H at V_O in a-InGaSnZnO (In:Ga:Sn:Zn = 2:1:1:2 at.)
functional: r2SCAN
remark: a learned potential made the glass; not checked against measurements; in r2SCAN it would probably ionise first at some sites
standard deviation over sites of the lowest single-hop barrier (charge +1, from H on metal to a hydroxyl): 0.27 eV

H interstitial in an amorphous In-Mg mixed oxide (In:Mg = 5:1 by moles of metal)
functional: DD-PBE0
remark: a learned potential made the glass; not checked against measurements; in r2SCAN it would probably ionise first at some sites
standard deviation over sites of the lowest single-hop barrier (charge -1, H moves among the metals): 0.46 eV

one F atom replacing one O atom in amorphous In-Ga-Zn oxide (In:Ga:Zn atomic ratio 10:1:1)
functional: HSE06 (relaxed in HSE06)
remark: a learned potential made the glass; not checked against measurements; a lower hop is often missed; one hop doesn't show how mobile it is; the sites that gave a value needn't be typical
standard deviation over sites of the lowest single-hop barrier (charge +1, F moves to another place): 0.46 eV

Cl interstitial in an amorphous In-Zn mixed oxide (In:Zn = 2:1 by moles of metal)
functional: DD-PBE0
remark: a learned potential made the glass; not checked against measurements; a lower hop is often missed; one hop doesn't show how mobile it is
standard deviation over sites of the lowest single-hop barrier (charge -1, Cl moves to another place): 0.85 eV

interstitial F in a non-crystalline In-Ga-Zn mixed oxide (In:Ga:Zn = 1:1:2 by moles of metal)
functional: r2SCAN
remark: a learned potential made the glass; not checked against measurements; a lower hop is often missed; one hop doesn't show how mobile it is
standard deviation over sites of the lowest single-hop barrier (charge -1, F moves to another place): 0.31 eV

interstitial Cl in a non-crystalline In-Ga-Zn mixed oxide (In:Ga:Zn = 1:4:1 by moles of metal)
functional: HSE06 (relaxed in HSE06)
remark: a learned potential made the glass; not checked against measurements; a lower hop is often missed; one hop doesn't show how mobile it is
standard deviation over sites of the lowest single-hop barrier (charge -1, Cl moves to another place): 0.59 eV

interstitial H in a non-crystalline In-Si-Zn mixed oxide (In:Si:Zn = 3:1:2 by moles of metal)
functional: HISS
remark: a learned potential made the glass; not checked against measurements
standard deviation over sites of the lowest single-hop barrier (charge +1, the proton moves to another O): 0.28 eV

interstitial F in amorphous In-Ga oxide (In:Ga = 1:2)
functional: r2SCAN
remark: a learned potential made the glass; not checked against measurements; a lower hop is often missed; one hop doesn't show how mobile it is
standard deviation over sites of the lowest single-hop barrier (charge -1, F moves to another place): 0.41 eV